MnPt(CN)$_2$ (#166) was studied in GGA-PBEsol, where its ρ$_{calc}$ equals 7.32 g/cm³ and its density of states at the Fermi level equals 0.22 per eV per atom.